First-principles data

crystal  space group  case  method  remark  result
monoclinic ZrO2  #14  defect pair of an Al substitutional on Zr and a Ta substitutional on Zr, charge 0, atom: O with 1 Al at 2.02 Å, 1 Ta at 2.05 Å and 1 Zr at 2.15 Å, 2.0 Å from the defect  PBEsol ΔSCF on r2SCAN geometries  such values missed their lab check  core-level O 1s binding-energy shift (relative to the same site in the perfect crystal) 0.06 eV; core-level O 1s binding-energy shift (relative to the mean over O's sites in the perfect crystal) -0.17 eV
a-In–Ga–Zn–O with cation ratio In:Ga:Zn = 4:1:1  -  O atom (bonded to 3 In and 1 Zn; 3.43 Å from the defect) at an O vacancy holding one H (charge +1; as H on metal; the missing O was bonded to 3 In; nearest metals In at 2.1 Å, In at 2.2 Å, In at 2.2 Å, In at 3.0 Å and In at 3.5 Å)  r²SCAN  not checked against measurements; a learned potential made the glass; without the cell's charged background, about 0.2 eV higher per unit of positive charge; with the core hole its sign may differ  initial-state O 1s binding-energy shift (relative to its element's mean in the defect-free film) 0.34 eV; initial-state O 1s binding-energy shift (relative to the same atom without the defect) 0.18 eV
homogeneous gas-phase protolytic reaction between TaH2F3 and H2 producing TaH3F2 and HF  -  -  r2SCAN-D4//ωB97X-D3(BJ)  the same calculation in ωB97M-V missed its lab check on transition metals' reaction enthalpies  reaction enthalpy at 298 K 175.8 kJ/mol
amorphous In-Ga-Zn oxide (In:Ga:Zn = 3:1:1)  -  O atom (bonded to 4 In; 3.39 Å from the defect) at interstitial H (charge -1; as H on metal; nearest metals In at 1.8 Å, In at 1.9 Å, In at 3.1 Å, In at 3.3 Å and Ga at 3.4 Å)  r²SCAN  not checked against measurements; a learned potential made the glass; usually not the lowest form at this charge; without the cell's charged background, about 0.2 eV higher per unit of positive charge; with the core hole its sign may differ  initial-state O 1s binding-energy shift (relative to its element's mean in the defect-free film) 0.08 eV; initial-state O 1s binding-energy shift (relative to the same atom without the defect) -0.09 eV
O interstitial near where Al2O3 meets the (0001) face of GaN  -  3.2 Å into the GaN from interface 1, the Ga face, (0001), of GaN against Al2O3, bonded to 4 Ga at charge +2, bonded to 2 Ga + 1 N at charge 0  HSE  one site in one model; a metastable level; includes a wider rearrangement of the stack; the defect moves or rebonds away from this site; this method missed its lab check  transition level above valence band of GaN (+2/+1) 1.29 eV; transition level below conduction band of GaN (+2/+1) 1.92 eV; transition level above valence band of amorphous Al2O3 (+2/+1) 1.69 eV; transition level below conduction band of amorphous Al2O3 (+2/+1) 3.75 eV; transition level above valence band of GaN (+1/0) 1.09 eV; transition level below conduction band of GaN (+1/0) 2.13 eV
gas-phase ligand exchange Ru(Me-amd)2(CO)2 + BCl3 → Ru(Me-amd)Cl(CO)2 + BCl2N(C(CH3)(NCH3))(CH3)  -  Me-amd: N,N'-dimethylacetamidinate  PW6B95-D3(BJ)//ωB97X-D3(BJ)  not checked against measurements  transition-state enthalpy at 298 K (relative to the separated reactants, singlet path, step 2 of 2) -28.6 kJ/mol
adsorbed CH3NC(CH)N → adsorbed CH3NCCH + adsorbed N on θ-CuAl2(101) with Al/Cu termination  -  -  rev-vdW-DF2  not checked against measurements; the surface itself rearranges  reaction energy (each species adsorbed separately) 0.53 eV
bare Rh(111)  -  Ni atom (in C3NiO3; bonded to 3 C, and to 3 Rh of the surface) of the adsorbed product of the step Ni(CO)4 → Ni(CO)3* + CO*, coverage 1.01 per nm²  RPBE ΔSCF on r2SCAN+rVV10 geometries  not checked against measurements; the product may have lower forms; less sure for a transition metal in a compound  core-level Ni 2p3/2 binding-energy shift (relative to Ni bonded to 4 C in gaseous Ni(CO)4, after adding the adsorbate-free surface's work function) -3.62 eV
reaction Ni(acac)2(g) + 6 HCOOH(g) → Ni(s) + 16 CO(g) + 13 H2(g)  -  acac: acetylacetonate  CCSD(T) with measured sublimation enthalpies  -  reaction enthalpy at 298 K 12.58 eV
ordered Mg0.25Zn0.75Se  #215  Na in an interstitial position, an ordered alloy, in the growth that favours it most, with chemical potentials relative to the elements of -1.14 eV for Na  r2SCAN with HSE06 band edges  a lower state may be missing; not checked against measurements  formation energy with Fermi level at valence band top (charge +1) -0.52 eV; formation energy with Fermi level at valence band top (charge -1) 5.41 eV; formation energy with Fermi level in mid gap 0.80 eV
gallium zinc oxide (amorphous, 1 Ga per 5 Zn)  -  Ga atom (bonded to 4 O; 3.12 Å from the defect) at an O vacancy (charge 0; the missing O was bonded to 1 Ga and 2 Zn; nearest metals Ga at 1.5 Å, Zn at 1.5 Å, Zn at 1.8 Å, Ga at 3.1 Å and Zn at 3.2 Å)  HSE06 on r2SCAN geometries  such values missed their lab check; a learned potential made the glass  quadrupole coupling C_Q of ⁷¹Ga -11.0 MHz
bare θ-TaN(0001), ending in Ta  -  ordered monolayer of the amine C8H19N (R-NH2 → RNH2*, R = octyl), 5.38 molecules per nm², 2 per cell  optB88-vdW on rev-vdW-DF2 geometries  this kind of calculation missed its lab check; such changes were mostly too negative; noisy by about 0.05 eV  change in work function on coating -3.15 eV